First-principles data

Compound & Symmetry & Functional & Magnetic moment [μB per atom] & measured \\
\hline
orthorhombic Nb$_{2}$V$_{2}$CoNi & Amm2 & r2SCAN meta-GGA & 0.00 & - \\
monoclinic Fe(VO)$_{2}$(PO$_{4}$)$_{2}$ & P2$_{1}$/c & r2SCAN+U & 0.00 & - \\
rhombohedral Rb$_{2}$Ni$_{3}$PdF$_{12}$ & R$\bar{3}$m & r2SCAN+U & 0.11 & - \\
tetragonal Sc$_{3}$TiCu$_{4}$ & P4/mmm & r2SCAN meta-GGA & 0.00 & - \\
orthorhombic V$_{5}$Al$_{8}$ & Fmm2 & r2SCAN meta-GGA & 0.00 & - \\
LiMn2GeO6 & P1 & r2SCAN+U & 0.00 & - \\
rhombohedral Na$_{2}$Mn$_{3}$Br$_{6}$Cl$_{2}$ & R$\bar{3}$m & r2SCAN+U+rVV10 & 0.00 & - \\
MnB2 & Immm & r2SCAN meta-GGA & 0.12 & MnB2 (AlB2 type, P6/mmm): saturation moment per atom = 0.0833 μB (bulk magnetic measurements) \\